Computed values

| crystal | space group | case | theory | remark | result |
|---|---|---|---|---|---|
| β-NaS | P63/mmc | +3% biaxial strain in the (0001) plane, other dimensions held | PBE0@PBE | - | theoretical electronic band gap 3.1 eV |
| cubic IrGe | P213 | - | HISS | - | mean density of states in a window of roughly ±0.2 eV centred on E_F 0.102 states/eV per atom |
| Mn3Cu | Pm-3m | - | DFT-HSE06 | doubtful: the run may have ended in a false, metastable or unconverged electronic or spin state | mean density of states in a window of roughly ±0.2 eV centred on E_F 0.507 states/eV per atom; spin polarisation in the vicinity of the Fermi level -23.86 %; largest single-site spin moment (m_max) 1.464 μ_B |
| rhombohedral TaW2N3 | R32 | - | PET-OMat-S (machine-learned potential) | - | elastic tensor component C44 133.7 GPa; VRH Poisson's ratio 0.295; longitudinal wave speed c_L in a polycrystal 6.038 km/s; S-wave velocity of the polycrystalline material 3.258 km/s; θ_D from the mean sound velocity 493.1 K |
| Mn2GeS4 | I-42m | - | DFT-r2SCAN | doubtful: it relaxed to a cell whose proportions differ from the given one's by over 8% | longitudinal wave speed c_L in a polycrystal 4.199 km/s; S-wave velocity of the polycrystalline material 2.196 km/s; θ_D from the mean sound velocity 257.7 K |
| hexagonal K2HfH6 | P-62m | - | DFT-r2SCAN | - | directionally averaged hole effective mass (harmonic mean) 2.469 m_e |
| Ru4Zn2SnGe | P4/mmm | - | SevenNet-l3i5 (machine-learned potential) | - | elastic tensor component C44 42.89 GPa; VRH Poisson's ratio 0.404; longitudinal wave speed c_L in a polycrystal 4.847 km/s; S-wave velocity of the polycrystalline material 1.943 km/s; θ_D from the mean sound velocity 268.6 K |
| orthorhombic LuSbO4 | Cmmm | - | PET-OMAD-S (machine-learned potential) | without LO-TO splitting | highest phonon wavenumber at q = 0 (without LO–TO splitting) 683 1/cm |